DFT results

r2SCAN meta-GGA gives Ba3Ga2Ge3 (Cmcm) a bare Drude plasma energy of 1.87 eV, a lowest bare plasma energy over all polarisations of 1.19 eV, an energy of the lowest plasmon mode of 10.86 eV, a total solar absorptance of an opaque surface of 53 %, a T_lum (film thickness 10 nm) of 23 % and a hyperbolic window width of 0.00 eV.

r2SCAN meta-GGA gives TaNi9Al2 (P4/mmm) a bare Drude plasma energy of 2.52 eV, a lowest bare plasma energy over all polarisations of 2.15 eV, an energy of the lowest plasmon mode of 18.37 eV, a plasmonic quality factor −ε_1/ε_2 at 633 nm of 0.36, a total solar absorptance of an opaque surface of 36 % and a T_lum (film thickness 10 nm) of 17 %.

r2SCAN meta-GGA predicts that La2RhGa3 (Fmmm) has a bare Drude plasma energy of 2.90 eV, a lowest bare plasma energy over all polarisations of 2.06 eV, an energy of the lowest plasmon mode of 12.76 eV, a plasmonic quality factor −ε_1/ε_2 at 633 nm of 0.19, a total solar absorptance of an opaque surface of 42 % and a T_lum (film thickness 10 nm) of 37 %.

r2SCAN meta-GGA predicts that Y4Ni3Au (Pmm2) has a bare Drude plasma energy of 3.99 eV, a lowest bare plasma energy over all polarisations of 2.47 eV, an energy of the lowest plasmon mode of 12.39 eV, a plasmonic quality factor −ε_1/ε_2 at 633 nm of 0.19, a total solar absorptance of an opaque surface of 39 % and a T_lum (film thickness 10 nm) of 27 %.

r2SCAN meta-GGA predicts that NbNi6Cu (P-6m2) has a bare Drude plasma energy of 2.49 eV, an energy of the lowest plasmon mode of 14.64 eV, a plasmonic quality factor −ε_1/ε_2 at 633 nm of 0.03, a total solar absorptance of an opaque surface of 35 %, a T_lum (film thickness 10 nm) of 15 % and a hyperbolic window width of 0.00 eV.

r2SCAN meta-GGA predicts that RuPd7 (Fm-3m) has a bare Drude plasma energy of 3.60 eV, an energy of the lowest plasmon mode of 7.97 eV, a plasmonic quality factor −ε_1/ε_2 at 633 nm of 0.91, a total solar absorptance of an opaque surface of 24 %, a T_lum (film thickness 10 nm) of 19 % and a mean imaginary part of the interband dielectric function from 800 to 2500 nm of 86.

r2SCAN meta-GGA predicts that Ti5Nb2Mo2 (C2/m) has a bare Drude plasma energy of 3.23 eV, a lowest bare plasma energy over all polarisations of 3.00 eV, an energy of the lowest plasmon mode of 10.26 eV, a plasmonic quality factor −ε_1/ε_2 at 633 nm of 0.16, a total solar absorptance of an opaque surface of 36 % and a T_lum (film thickness 10 nm) of 21 %.

r2SCAN meta-GGA predicts that Mg2Rh5SiP2 (P4/mbm) has a bare Drude plasma energy of 4.53 eV, a lowest bare plasma energy over all polarisations of 2.99 eV, an energy of the lowest plasmon mode of 20.19 eV, a total solar absorptance of an opaque surface of 44 %, a T_lum (film thickness 10 nm) of 31 % and a hyperbolic window width of 0.00 eV.

r2SCAN meta-GGA gives Y2FeNiC (P4/mmm) a bare Drude plasma energy of 3.14 eV, a lowest bare plasma energy over all polarisations of 2.27 eV, an energy of the lowest plasmon mode of 7.97 eV, a total solar absorptance of an opaque surface of 49 %, a T_lum (film thickness 10 nm) of 29 % and a hyperbolic window width of 0.00 eV.

r2SCAN meta-GGA gives HfZr5Ru4 (P4/mmm) a bare Drude plasma energy of 3.63 eV, a lowest bare plasma energy over all polarisations of 2.91 eV, an energy of the lowest plasmon mode of 12.74 eV, a total solar absorptance of an opaque surface of 43 %, a T_lum (film thickness 10 nm) of 19 % and a hyperbolic window width of 0.00 eV.

r2SCAN meta-GGA gives ScTiNiIr (F-43m) a bare Drude plasma energy of 2.67 eV, an energy of the lowest plasmon mode of 14.37 eV, a plasmonic quality factor −ε_1/ε_2 at 633 nm of 0.00, a total solar absorptance of an opaque surface of 44 %, a T_lum (film thickness 10 nm) of 34 % and a mean imaginary part of the interband dielectric function from 800 to 2500 nm of 47.

r2SCAN meta-GGA gives V2Au3 (P4/nmm) a bare Drude plasma energy of 2.64 eV, a lowest bare plasma energy over all polarisations of 0.55 eV, an energy of the lowest plasmon mode of 11.24 eV, a total solar absorptance of an opaque surface of 48 %, a T_lum (film thickness 10 nm) of 22 % and a hyperbolic window width of 0.00 eV.

r²SCAN+rVV10 gives BaCuSnSb (Cmcm) a bare Drude plasma energy of 3.93 eV, a lowest bare plasma energy over all polarisations of 1.88 eV, an energy of the lowest plasmon mode of 11.41 eV, a plasmonic quality factor −ε_1/ε_2 at 633 nm of 0.21, a total solar absorptance of an opaque surface of 43 % and a T_lum (film thickness 10 nm) of 33 %.

r2SCAN meta-GGA gives TaVMo6 (P4/mmm) a bare Drude plasma energy of 7.20 eV, an energy of the lowest plasmon mode of 11.08 eV, a plasmonic quality factor −ε_1/ε_2 at 633 nm of 0.01, a total solar absorptance of an opaque surface of 34 %, a T_lum (film thickness 10 nm) of 14 % and a hyperbolic window width of 0.00 eV.

r2SCAN meta-GGA gives Sc4TaIr5 (P4/mmm) a bare Drude plasma energy of 4.62 eV, a lowest bare plasma energy over all polarisations of 2.31 eV, an energy of the lowest plasmon mode of 13.17 eV, a plasmonic quality factor −ε_1/ε_2 at 633 nm of 0.44, a total solar absorptance of an opaque surface of 40 % and a T_lum (film thickness 10 nm) of 37 %.

r2SCAN meta-GGA predicts that Cu6Au2Ga (C2/m) has a bare Drude plasma energy of 6.42 eV, a lowest bare plasma energy over all polarisations of 5.75 eV, a plasmonic quality factor −ε_1/ε_2 at 633 nm of 1.1, a total solar absorptance of an opaque surface of 25 %, a T_lum (film thickness 10 nm) of 31 % and a hyperbolic window width of 0.00 eV.